Simulation summary

- vacuum-separated Hf0.5Zr0.5O2 (101) slab containing 6 cation planes and constructed from the tetragonal structure (space group P42/nmc), indexed on a 3.6 × 3.6 × 5.2 Å cell, Hf and Zr in alternate planes, bare, doped with 1 N for O and 1 F for O per 45 Å² cell, dopants in the middle layers: r²SCAN+rVV10 (remark: not checked against measurements; the doped film is only metastable) mean number of cations bound to N 4, average bond length around nitrogen 2.120 Å, average Bader charge of N -1.67 e, mean number of cations bound to F 4, average bond length around fluorine 2.360 Å, average Bader charge of F -0.82 e